First-principles data

Compound & Space group & System & Method & Remark & Principal ¹⁷O hyperfine value (smallest in size) [MHz] & Principal ¹⁷O hyperfine value (middle in size) [MHz] & Principal ¹⁷O hyperfine value (largest in size) [MHz] & Core-polarization part of the isotropic ¹⁷O hyperfine coupling [MHz] \\
\hline
baddeleyite-type HfO$_2$ & - & palladium-on-hafnium substitution ($\mathrm{Pd_{Hf}}$), charge -1, spin 1/2, about C1 symmetry, nucleus: O with 1 Pd at 1.97 Å and 2 Hf at 2.05 to 2.07 Å, 1.97 Å from the atom with the most spin & HSE06 & - & -6.08 & -6.29 & -16.2 & 1.89 \\
monoclinic ZrO$_2$ & P2$_1$/c, No. 14 & strontium–vacancy complex ($\mathrm{Sr_{Zr}}$–$\mathrm{V_{O}}$), charge +1, spin 1/2, on the O site with 3 Zr at a mean 2.09 Å, about C1 symmetry, nucleus: O with 3 Zr at 2.10 to 2.19 Å, 1 O at 2.24 Å and 1 Sr at 2.40 Å, 2.24 Å from the atom with the most spin & HSE06 & this charge is never the stable one & 0.59 & 0.76 & -99.9 & 28.5 \\